Computed values

With DD-r²SCAN, we obtain for the N_i–Ti_Hf center in m-HfO2 (most stable geometry for each charge state) (remark: the supercell may bias an open shell's anisotropy; not checked against measurements) a strain derivative of the defect formation energy, dE_f/dε, for biaxial tension in the (001) plane, q = +2, EF at the VBM of -17 meV/% and a dE^f/dε under [100] uniaxial tension, charge state +2, EF = EV of 41 meV/%.
With DFT (r2SCAN), we obtain for the H_i–C_O center in alpha-quartz SiO2 [P3221] (most stable geometry for each charge state) (remark: the supercell may bias an open shell's anisotropy; not checked against measurements) a dE_f/dε for biaxial strain in the (001) plane, tension positive, q = 0 of -46 meV/%, a dE_f/dε for uniaxial stress ∥ [100] (ε > 0 in tension, q = 0, min. over orientations) of -44 meV/% and a maximum ∂E_form/∂ε over orientations, uniaxial tension along [100] with lateral relaxation, charge state 0 of -5 meV/%.
Calculations on the Pt_i defect in sapphire (Al2O3) (most stable geometry for each charge state) with DD-r²SCAN (remark: the supercell may bias an open shell's anisotropy; not checked against measurements) yield a strain derivative of the defect formation energy, dE_f/dε, for biaxial tension in the (001) plane, q = +1, EF at the VBM of -413 meV/%, a dE_f/dε for uniaxial stress ∥ [100] (ε > 0 in tension, q = +1, EF = E_VBM, min. over orientations) of -158 meV/% and a maximum strain derivative of the defect formation energy over orientations, uniaxial tension along [100], charge state +1, Fermi level at the VBM of -132 meV/%.
With hybrid DFT (HSE06), we obtain for the Ti_Si defect in β-Si3N4 (most stable geometry for each charge state) (remark: the supercell may bias an open shell's anisotropy; not checked against measurements) a strain derivative of the defect formation energy, dE_f/dε, for biaxial tension in the (001) plane, q = -2, EF at the VBM of -221 meV/%, a dE_f/dε for uniaxial stress ∥ [100] (ε > 0 in tension, q = -2, EF = E_VBM, min. over orientations) of -162 meV/% and a maximum strain derivative of the defect formation energy over orientations, uniaxial tension along [100], charge state -2, Fermi level at the VBM of -1 meV/%.
Calculations on the V_O–Li_Mg center in rock-salt MgO (most stable geometry for each charge state) with DFT (r2SCAN) (remark: the supercell may bias an open shell's anisotropy; not checked against measurements) yield a minimum dE_f/dε over defect orientations for biaxial tensile strain in the (001) plane, charge state 0 of -24 meV/%, a max. slope of formation energy vs. (001) biaxial tensile strain across orientational variants of the defect, charge 0 of -6 meV/%, a dE_f/dε for uniaxial stress ∥ [110] (ε > 0 in tension, q = 0, min. over orientations) of -12 meV/% and a maximum ∂E_form/∂ε over orientations, uniaxial tension along [110] with lateral relaxation, charge state 0 of -3 meV/%.
Calculations on the Li_Zn–Hf_In center in ZnGaInO4 [P2/m] (ordered cation sublattice, most stable configuration taken separately for each charge state) with HSEsol (remark: the pair may not be bound; the supercell may bias an open shell's anisotropy; not checked against measurements) yield a strain derivative of the defect formation energy, dE_f/dε, for biaxial tension in the (001) plane, q = +2, EF at the VBM of 112 meV/% and a dE^f/dε under [100] uniaxial tension, charge state +2, EF = EV of -1 meV/%.
With hybrid DFT (HSE06), we obtain for the H_i–Li_Ga center in beta-Ga2O3 [C2/m] (most stable geometry for each charge state) (remark: the supercell may bias an open shell's anisotropy; not checked against measurements) a strain derivative of the defect formation energy, dE_f/dε, for biaxial tension in the (001) plane, q = +1, EF at the VBM of -157 meV/% and a dE^f/dε under [100] uniaxial tension, charge state +1, EF = EV of -103 meV/%.
With DD-r²SCAN, we obtain for the Cu_Y defect in cubic Y2O3 (most stable geometry for each charge state) (remark: the supercell may bias an open shell's anisotropy; not checked against measurements) a dE_f/dε for biaxial strain in the (001) plane, tension positive, q = 0 of 134 meV/%, a dE_f/dε for uniaxial stress ∥ [110] (ε > 0 in tension, q = 0, min. over orientations) of 39 meV/% and a maximum ∂E_form/∂ε over orientations, uniaxial tension along [110] with lateral relaxation, charge state 0 of 70 meV/%.
Calculations on Cd on In's site in bixbyite In2O3 [Ia-3] (in its lowest form at each charge) with DFT (r2SCAN) (remark: the supercell may bias an open shell's anisotropy; not checked against measurements) yield a minimum dE_f/dε over defect orientations for biaxial tensile strain in the (001) plane, charge state 0 of -33 meV/%, a max. slope of formation energy vs. (001) biaxial tensile strain across orientational variants of the defect, charge 0 of -23 meV/%, a dE_f/dε for uniaxial stress ∥ [110] (ε > 0 in tension, q = 0, min. over orientations) of -21 meV/% and a maximum ∂E_form/∂ε over orientations, uniaxial tension along [110] with lateral relaxation, charge state 0 of 5 meV/%.
Calculations on the Mn_Zr defect in baddeleyite (ZrO2) (most stable geometry for each charge state) with hybrid DFT (HSE06) (remark: the supercell may bias an open shell's anisotropy; not checked against measurements) yield a strain derivative of the defect formation energy, dE_f/dε, for biaxial tension in the (001) plane, q = -1, EF at the VBM of 8 meV/% and a dE^f/dε under [100] uniaxial tension, charge state -1, EF = EV of -33 meV/%.
With hybrid DFT (HSE06), we obtain for the Mg_Sn defect in rutile SnO2 [P42/mnm] (most stable geometry for each charge state) (remark: the supercell may bias an open shell's anisotropy; not checked against measurements) a strain derivative of the defect formation energy, dE_f/dε, for biaxial tension in the (001) plane, q = -1, EF at the VBM of -57 meV/% and a dE^f/dε under [100] uniaxial tension, charge state -1, EF = EV of -12 meV/%.
With HSEsol, we obtain for a vacancy of O next to a vacancy of Zr in HfZrO4 [Pc] (an ordered alloy, in its lowest form at each charge) (remark: the supercell may bias an open shell's anisotropy; not checked against measurements) a strain derivative of the defect formation energy, dE_f/dε, for biaxial tension in the (001) plane, q = -3, EF at the VBM of -45 meV/% and a dE^f/dε under [100] uniaxial tension, charge state -3, EF = EV of 47 meV/%.
With hybrid DFT (HSE06), we obtain for the Mn_La defect in hexagonal La2O3 (most stable geometry for each charge state) (remark: the supercell may bias an open shell's anisotropy; not checked against measurements) a strain derivative of the defect formation energy, dE_f/dε, for biaxial tension in the (001) plane, q = -1, EF at the VBM of 75 meV/%, a dE_f/dε for uniaxial stress ∥ [100] (ε > 0 in tension, q = -1, EF = E_VBM, min. over orientations) of 11 meV/% and a maximum strain derivative of the defect formation energy over orientations, uniaxial tension along [100], charge state -1, Fermi level at the VBM of 13 meV/%.
Calculations on Na on Ca's site in CaF2 [Fm-3m] (in its lowest form at each charge) with DFT (r2SCAN) (remark: the supercell may bias an open shell's anisotropy; not checked against measurements) yield a minimum dE_f/dε over defect orientations for biaxial tensile strain in the (001) plane, charge state 0 of -71 meV/%, a max. slope of formation energy vs. (001) biaxial tensile strain across orientational variants of the defect, charge 0 of 4 meV/%, a dE_f/dε for uniaxial stress ∥ [110] (ε > 0 in tension, q = 0, min. over orientations) of -21 meV/% and a maximum ∂E_form/∂ε over orientations, uniaxial tension along [110] with lateral relaxation, charge state 0 of 1 meV/%.
With hybrid DFT (HSE06), we obtain for Co on Ti's site in anatase TiO2 [I41/amd] (in its lowest form at each charge) (remark: the supercell may bias an open shell's anisotropy; not checked against measurements) a strain derivative of the defect formation energy, dE_f/dε, for biaxial tension in the (001) plane, q = -1, EF at the VBM of -55 meV/%, a dE_f/dε for uniaxial stress ∥ [100] (ε > 0 in tension, q = -1, EF = E_VBM, min. over orientations) of -37 meV/% and a maximum strain derivative of the defect formation energy over orientations, uniaxial tension along [100], charge state -1, Fermi level at the VBM of -6 meV/%.